{"compound": "CaNiO8Pt3", "space_group": "No. 166", "method": "r²SCAN+U", "energy separation to the next valence band of the same spin [eV]": 0.00}
{"compound": "CuHgI6Tl2", "space_group": "No. 12", "method": "r²SCAN+rVV10", "energy separation to the next valence band of the same spin [eV]": 0.31}
{"compound": "F6FeSn2", "space_group": "No. 2", "method": "r²SCAN+U+rVV10", "energy separation to the next valence band of the same spin [eV]": 0.66}
{"compound": "Ag2BaCuO8V2", "space_group": "No. 2", "method": "r2SCAN", "energy separation to the next valence band of the same spin [eV]": 0.02}
{"compound": "Cr2CsFeO8", "space_group": "No. 147", "method": "r²SCAN+U", "energy separation to the next valence band of the same spin [eV]": 0.01}
{"compound": "Fr2NpS4", "space_group": "No. 139", "method": "r²SCAN+rVV10", "energy separation to the next valence band of the same spin [eV]": 0.00}
{"compound": "MgCoSnF6", "space_group": "P312", "method": "r²SCAN+U", "energy separation to the next valence band of the same spin [eV]": 0.19}
{"compound": "MgO6V2Zr", "space_group": "No. 1", "method": "r²SCAN+U", "energy separation to the next valence band of the same spin [eV]": 0.04}
{"compound": "Tl4Mg3MnF12", "space_group": "Im-3m", "method": "r²SCAN+U", "energy separation to the next valence band of the same spin [eV]": 0.00, "energy spacing ΔE between the α- and β-spin valence-band tops [eV]": 0.47}
{"compound": "BaCo(CO3)F2", "space_group": "P63", "method": "r²SCAN+U", "energy separation to the next valence band of the same spin [eV]": 0.00}
{"compound": "AlCrMgS4", "space_group": "No. 74", "method": "r2SCAN", "energy separation to the next valence band of the same spin [eV]": 0.00}
{"compound": "Ba4Co3NbO12", "space_group": "P1", "method": "r²SCAN+U", "energy separation to the next valence band of the same spin [eV]": 0.05}
{"compound": "F5OTl2U", "space_group": "No. 107", "method": "r²SCAN+rVV10", "energy separation to the next valence band of the same spin [eV]": 2.06}
{"compound": "ILiMnO6", "space_group": "No. 149", "method": "r2SCAN", "energy separation to the next valence band of the same spin [eV]": 0.17}
{"compound": "AuCl6HgRb2", "space_group": "No. 12", "method": "r²SCAN+rVV10", "energy separation to the next valence band of the same spin [eV]": 1.46}
{"compound": "BaCeCl6Na", "space_group": "No. 163", "method": "r²SCAN+U", "energy separation to the next valence band of the same spin [eV]": 0.00, "energy spacing ΔE between the α- and β-spin valence-band tops [eV]": 2.19}
{"compound": "Ba4RhO6", "space_group": "R-3c", "method": "r2SCAN", "energy separation to the next valence band of the same spin [eV]": 0.01}
{"compound": "Co2AlO4", "space_group": "Imma", "method": "r²SCAN+U", "energy separation to the next valence band of the same spin [eV]": 0.01}
{"compound": "PtPuBr6", "space_group": "C2/m", "method": "r²SCAN+rVV10", "energy separation to the next valence band of the same spin [eV]": 0.02}
{"compound": "BrI5Rb2Tc", "space_group": "No. 107", "method": "r²SCAN+rVV10", "energy separation to the next valence band of the same spin [eV]": 0.00}
{"compound": "AgCrF8Li2", "space_group": "No. 65", "method": "r²SCAN+U", "energy separation to the next valence band of the same spin [eV]": 0.42}
{"compound": "C12H16Cl2MnN2O3", "space_group": "No. 2", "method": "r²SCAN+rVV10", "energy separation to the next valence band of the same spin [eV]": 0.26}
{"compound": "AgBr6KSc", "space_group": "No. 5", "method": "r²SCAN+rVV10", "energy separation to the next valence band of the same spin [eV]": 0.17}
{"compound": "Rb3U2NpTe6", "space_group": "C2/m", "method": "r²SCAN+rVV10", "energy separation to the next valence band of the same spin [eV]": 0.01}
{"compound": "BrCs2I5Np", "space_group": "No. 107", "method": "r²SCAN+rVV10", "energy separation to the next valence band of the same spin [eV]": 0.00}
{"compound": "AgZr(BO3)2", "space_group": "C2/c", "method": "r2SCAN", "energy separation to the next valence band of the same spin [eV]": 0.00}
{"compound": "NaLaRu2O8", "space_group": "P1", "method": "r2SCAN", "energy separation to the next valence band of the same spin [eV]": 0.01}
{"compound": "BeCr4S8Zn", "space_group": "No. 216", "method": "r2SCAN", "energy separation to the next valence band of the same spin [eV]": 0.00}
{"compound": "BaO6PoRu", "space_group": "No. 149", "method": "r2SCAN", "energy separation to the next valence band of the same spin [eV]": 0.22}
{"compound": "Ba2CeNaS4", "space_group": "No. 10", "method": "r²SCAN+rVV10", "energy separation to the next valence band of the same spin [eV]": 1.45, "energy spacing ΔE between the α- and β-spin valence-band tops [eV]": 1.49}
{"compound": "Bi3MnS6", "space_group": "No. 11", "method": "r2SCAN", "energy separation to the next valence band of the same spin [eV]": 0.15}
{"compound": "FeBO3", "space_group": "Pnma", "method": "r²SCAN+U", "energy separation to the next valence band of the same spin [eV]": 0.00}